Compound; System; Theory; Remark; Activation energy from the adsorbed state [eV]; E(TS) − E(separated reactants) [eV]; Reverse barrier from the adsorbed products [eV]
hydroxylated α-cristobalite SiO₂(101) (single silanols, 4.9 OH/nm²); "reaction O-AlMe2* + iPrOH → O-AlMe(OiPr)* + CH4 (co-reactant's ligand exchange; following O-H* + AlMe3 → O-AlMe2* + CH4; the grafted Al is bonded to one O and one OH of the surface), 1.63 nm² supercell"; RPBE//r2SCAN+rVV10; r2SCAN+rVV10 missed its lab check on barriers; 0.76; 0.44; 1.34